Calculated properties

Formula & Space group & Functional & Result \\
\hline
Y8AuGe3Te4 & R-3m & r²SCAN+rVV10 & imaginary part of the interband dielectric function at 3 eV 9.0; imaginary part of the interband dielectric function at 5 eV 9.2 \\
ZrNBr & R-3m & r²SCAN+rVV10 & DOS effective mass m$_{d}$* of the conduction band 2.8 m_0; effective conduction band density of states (300 K) 1.2e+20 cm⁻³; splitting between the lowest and second-lowest conduction bands 1.12 eV; effective mass (holes) 1.0 m_0; valence-band density-of-states effective mass 1.1 m_0; N$_{v}$ at room temperature 3.1e+19 cm⁻³ \\
PdAu$_{4}$Zn & C2/m & r²SCAN & Pd-site V$_{zz}$ 3.43 ×10²¹ V/m²; EFG asymmetry (Pd) 0.51; Pd quadrupolar coupling constant C$_{Q}$ (absolute value) 54.8 MHz; highest Pd NQR frequency 15.7 MHz; Zn-site V$_{zz}$ 0.42 ×10²¹ V/m²; EFG asymmetry (Zn) 0.76 \\
CaMnFeGe$_{2}$ & I$\bar{4}$m2 & r²SCAN & Fe–Ge nearest-neighbor distance 2.48 angstrom; Mn–Ge nearest-neighbor distance 2.48 angstrom; Ca–Ge nearest-neighbor distance 3.16 angstrom \\
MnAu$_{5}$Sb & P4/mmm & r²SCAN & partial DOS of Mn 3d states at E$_{F}$ per eV and Mn atom 0.30; partial DOS of Au 5d states at E$_{F}$ per eV and Au atom 0.11; partial DOS of Sb 5s states at E$_{F}$ per eV and Sb atom 0.056; partial DOS of Sb 5p states at E$_{F}$ per eV and Sb atom 0.68 \\
Rb$_{2}$Sr$_{2}$UO$_{6}$ & C2/m & HSE & calculated minimum direct band gap 4.23 eV; calculated band gap including spin-orbit coupling 3.88 eV; calculated minimum direct band gap with spin-orbit coupling 3.88 eV \\
C$_{17}$H$_{17}$N$_{3}$O$_{4}$ & P1 & r²SCAN+rVV10 & Bader volume averaged over C sites 9.6 Å3; Bader volume averaged over H sites 5.1 Å3; Bader volume averaged over O sites 17.0 Å3; Bader volume averaged over N sites 12.4 Å3 \\
SrNiZn2Ga & Imm2 & r²SCAN & λ at the reflectance dip 430 nm; reflectance at the dip 51 % \\
Ba$_{2}$ZnGa$_{7}$ & P$\bar{4}$m2 & r²SCAN & Zn quadrupolar coupling constant C$_{Q}$ (absolute value) 11.8 MHz; highest Zn NQR frequency 3.53 MHz \\
Ti$_{4}$Sn$_{2}$N & Pbam & r²SCAN & Sn-site V$_{zz}$ -18.1 ×10²¹ V/m²; EFG asymmetry (Sn) 0.50; N-site V$_{zz}$ -1.05 ×10²¹ V/m²; EFG asymmetry (N) 0.32; N quadrupolar coupling constant C$_{Q}$ (absolute value) 0.517 MHz; highest N NQR frequency 0.429 MHz \\
AgSn & Cmcm & r²SCAN & R(450 nm) 73 %; R(550 nm) 75 %; R(633 nm) 75 %; R(650 nm) 76 % \\
V$_{5}$Mo$_{4}$Al & P4/mmm & r²SCAN & abs. cross section per particle volume (small sphere in water, 400–700 nm) 11 μm²/μm³; abs. cross section per particle volume (small sphere in water, 700–1350 nm) 3.4 μm²/μm³ \\
Y$_{3}$Ag$_{3}$Zn$_{2}$ & P$\bar{6}$2m & r²SCAN & Zn quadrupolar coupling constant C$_{Q}$ (absolute value) 3.00 MHz; highest Zn NQR frequency 0.900 MHz \\
SbSe & C2/m & r²SCAN+rVV10 & stiffness matrix element C$_{44}$ 35.8 GPa; stiffness matrix element C$_{55}$ 4.8 GPa; stiffness matrix element C$_{66}$ 6.9 GPa; stiffness matrix element C$_{15}$ 4.2 GPa; stiffness matrix element C$_{25}$ -4.4 GPa; stiffness matrix element C$_{35}$ -6.2 GPa \\
Li6TlNbO6 & R-3m & r²SCAN & Li–O nearest-neighbor distance 1.96 angstrom; Nb–O nearest-neighbor distance 2.02 angstrom; Li–Tl nearest-neighbor distance 2.96 angstrom \\
Ca$_{3}$NiMnO$_{6}$ & R$\bar{3}$c & r²SCAN+U & stiffness matrix element C$_{11}$ 230 GPa; stiffness matrix element C$_{12}$ 85.2 GPa; stiffness matrix element C$_{13}$ 66.3 GPa; stiffness matrix element C$_{33}$ 316 GPa; stiffness matrix element C$_{44}$ 74.3 GPa; stiffness matrix element C$_{14}$ 9.7 GPa \\
Cs$_{2}$BeTiS$_{4}$ & Fddd & r²SCAN with spin–orbit coupling & spin-orbit-induced spin splitting in the valence band 0.00 meV; VB spin-splitting coefficient α 0.00 eV Å; spin splitting of the conduction band 0.00 meV; CB spin-splitting coefficient α 0.00 eV Å \\
Ir$_{2}$PdZn$_{8}$ & Immm & r²SCAN & incompressibility 139 GPa \\
Sr$_{2}$RhPd$_{3}$Ga$_{4}$ & P$\bar{4}$m2 & r²SCAN & stiffness matrix element C$_{11}$ 126 GPa; stiffness matrix element C$_{12}$ 69.0 GPa; stiffness matrix element C$_{13}$ 80.1 GPa; stiffness matrix element C$_{33}$ 115 GPa; stiffness matrix element C$_{44}$ 36.7 GPa; stiffness matrix element C$_{66}$ 31.0 GPa \\
Y$_{5}$S$_{4}$ & R$\bar{3}$m & r²SCAN & DOS(E$_{F}$) 0.52 per eV per atom \\
CaMg$_{3}$Cu$_{2}$ & P6/mmm & r²SCAN & Cu 3d electron count per atom (filled states) 9.9; mean energy of the filled copper 3d states measured from the Fermi level -3.03 eV \\
Zr$_{3}$Fe$_{2}$In$_{3}$ & P$\bar{6}$2m & r²SCAN & avg. Bader charge (Zr) 1.26 e; avg. Bader charge (Fe) -1.03 e; avg. Bader charge (In) -0.58 e \\
CaFeNiGe$_{2}$ & I$\bar{4}$m2 & r²SCAN & avg. Bader charge (Ca) 1.40 e; avg. Bader charge (Fe) 0.22 e; avg. Bader charge (Ni) -0.31 e; avg. Bader charge (Ge) -0.65 e \\
MgGa2Br8 & C2/c & r²SCAN+rVV10 & formation energy from the elements -1.1 eV/atom \\